Simulation summary

Compound  Symmetry  Case  Theory  Remark  Result
9R Li  -  (11-20)-oriented single crystal, current in the (11-20) plane at 90° to [1-100], completely diffuse boundary scattering at the surfaces  r²SCAN + a Boltzmann size-effect model  -  295 K resistivity of a 5 nm-thick film 20.0 μΩ·cm; 295 K resistivity of a 10 nm-thick film 14.4 μΩ·cm; 295 K resistivity of a 20 nm-thick film 11.5 μΩ·cm
B20 CoSi  -  (110)-oriented single crystal, current direction [001], completely diffuse boundary scattering at the surfaces  r²SCAN + a Boltzmann size-effect model  not checked against measurements; its bulk resistivity comes from a calculation that missed its lab check; leaves out conduction by topological surface states  295 K resistivity of a 5 nm-thick film 200 μΩ·cm; 295 K resistivity of a 10 nm-thick film 147 μΩ·cm; 295 K resistivity of a 20 nm-thick film 114 μΩ·cm
B2 OsAl  -  no grain boundaries, completely diffuse surface scattering, orientation average  r²SCAN + a Boltzmann size-effect model  not checked against measurements; its bulk resistivity comes from a calculation that missed its lab check  295 K resistivity of a 5 nm-thick film 12.1 μΩ·cm; 295 K resistivity of a 10 nm-thick film 9.27 μΩ·cm; 295 K resistivity of a 20 nm-thick film 7.79 μΩ·cm; 295 K resistivity of a 50 nm-thick film 6.94 μΩ·cm
SrCu₂Ga  R-3m, rhombohedral  (11-20)-oriented single crystal, current in the (11-20) plane at 90° to [1-10-1], completely diffuse boundary scattering at the surfaces  r²SCAN + a Boltzmann size-effect model  not checked against measurements; its bulk resistivity comes from a calculation that missed its lab check  295 K resistivity of a 5 nm-thick film 44.1 μΩ·cm; 295 K resistivity of a 10 nm-thick film 33.6 μΩ·cm; 295 K resistivity of a 20 nm-thick film 27.9 μΩ·cm